Computed values

According to DFT-HSE06, a (10-1)-oriented surface of AgRhF6 (P-1, #2) (top layer F, then 2 F, from the bulk band edges) has a VBM depth below vacuum of 8.88 eV.
At the DFT-HSE06 level, a (100)-oriented surface of Zn3BeS4 (P-43m, #215) (top layer a half layer of Zn, then 2 S, from the bulk band edges) shows a VBM depth below vacuum of 6.19 eV.
At the DFT-r2SCAN level, the (010) surface of Ga2Ge2O7 (P21/c) (ending in O over O and Ga, from the bulk band edges) shows a VBM depth below vacuum of 8.28 eV.
According to DFT-HSE06, a (001)-oriented surface of Mg2HgZnSe4 (I-42m, #121) (top layer a half layer of HgZn, then 2 Se, from the bulk band edges) has a VBM depth below vacuum of 6.55 eV.
According to DFT-r2SCAN, a (201)-oriented surface of Mg4ZnO5 (C2/m, #12) (top layer a half layer of Zn, then O, from the bulk band edges) has a VBM depth below vacuum of 5.29 eV.
According to r²SCAN+U, a (11-20)-oriented surface of Zn4CoO5 (P3m1, #156) (top layer Zn4CoO5, then Zn4CoO5, pattern: 2 of 2 that end so, from the bulk band edges) has a VBM depth below vacuum of 5.77 eV.
According to r²SCAN+rVV10, a (110)-oriented surface of HgCd3Te4 (I-42m, #121) (top layer Cd2Te2, then HgCdTe2, from the bulk band edges) has a VBM depth below vacuum of 5.36 eV.
At the DFT-HSE06 level, a (110)-oriented surface of Al2GeS (I-42d, #122) (top layer Al2GeS, then Al2GeS, from the bulk band edges) shows a VBM depth below vacuum of 5.51 eV.
According to DFT-HSE06, the (011) surface of Ba3(CO3)Cl4 (Pnma) (ending in 2 Cl over Ba, from the bulk band edges) has a VBM depth below vacuum of 7.64 eV.
According to DFT-r2SCAN, a (001)-oriented surface of BiCuO3 (Pnma, #62) (top layer a half layer of Bi2Cu2, then O, 2 O, 2 O, O, Bi2Cu2 and O, from the bulk band edges) has a VBM depth below vacuum of 6.08 eV.
At the DFT-HSE06 level, the (110) surface of Cu2CdGeS4 (I-42m) (ending in half a plane of Cu over S, from the bulk band edges) shows a VBM depth below vacuum of 6.16 eV.
According to DFT-HSE06, a (11-20)-oriented surface of Ba3InCl3F6 (P63/m, #176) (top layer Cl, then BaCl and BaF2, from the bulk band edges) has a VBM depth below vacuum of 7.51 eV.
According to DFT-r2SCAN, a (201)-oriented surface of cubic yttria (Ia-3, #206) (top layer O, then Y, YO2, 2 O and O, from the bulk band edges) has a VBM depth below vacuum of 6.07 eV.
At the r²SCAN+U level, a (110)-oriented surface of MnV2O4 (I41/a, #88) (top layer a half layer of Mn, then 2 O, from the bulk band edges) shows a VBM depth below vacuum of 4.16 eV.
According to DFT-r2SCAN, the (110) surface of Ca2SiF8 (C2/m) (ending in F over F and Si, from the bulk band edges) has a VBM depth below vacuum of 10.37 eV.
At the r²SCAN+rVV10 level, a (10-1)-oriented surface of GaS2 (P-1, #2) (top layer S, then Ga, from the bulk band edges) shows a VBM depth below vacuum of 5.97 eV.